ordered SrNiSn₀.₅Si₁.₅ in Cm, ε_[100] = +0.75%, uniaxial | DFT (r2SCAN) | longest distance from Sr to its first shell of neighbours: 3.652 Å | mean transverse strain: -0.167 %
In2Al4As3P3 in P3m1, -0.75% biaxial strain in the (0001) plane | revPBE0 | computed smallest direct gap: 2.636 eV